Computed values

r2SCAN meta-GGA gives Ba$_{4}$Fe$_{4}$O$_{11}$ (Cm) a maximum local magnetic moment of 3.66 μB, a saturation magnetic polarisation J$_{s}$ of 0.00 T and an energy of the lowest non-ferromagnetic order relative to the ferromagnetic state of -200 meV per magnetic atom.
r2SCAN meta-GGA gives TiMo$_{3}$Sn (R3m) (spin-paired calculation) a cell volume per atom of 16.5 Å³/atom.
r2SCAN+D4 predicts that AgBiS$_{2}$ (R-3m) has a net magnetization of 0.00 μ_B/atom.
DFT (PBE) gives TlSr$_{2}$I$_{5}$ (I4cm) a formation enthalpy of -1.42 eV atom⁻¹.
r2SCAN meta-GGA predicts that Zr2Ru6B (Fm-3m) has a cell volume per atom of 14.3 Å³/atom.
r2SCAN meta-GGA gives KLaTc$_{2}$O$_{6}$ (P6$_{3}$/mmc) a formation enthalpy of -2.21 eV atom⁻¹.
DFT (PBE) predicts that LuMn2B2 (I4/mmm) has a formation enthalpy of -0.42 eV atom⁻¹.
r2SCAN+rVV10 predicts that MgNiP$_{2}$S$_{6}$ (C2/m) has a net magnetization of 0.00 μ_B/atom.
r2SCAN+U predicts that Fe2IrO6 (P42/mnm) has a net magnetization of 0.00 μ_B/atom.
r2SCAN+rVV10 predicts that Gd$_{2}$AsCl$_{2}$ (P-3m1) has a calculated density of 5.83 g cm⁻³, a decomposition energy ΔE$_{d}$ (compound minus competing phases) of -30 meV/atom, a cohesive energy of 5.04 eV atom⁻¹ and a total DOS at the Fermi energy of 0.30 per eV per atom.
r2SCAN meta-GGA predicts that RbFeVS$_{4}$ (I-4) has a calculated electronic band gap of 0.26 eV.
DFT (PBEsol) predicts that RbVSe$_{2}$ (Fddd) has a cell volume per atom of 29.2 Å³/atom.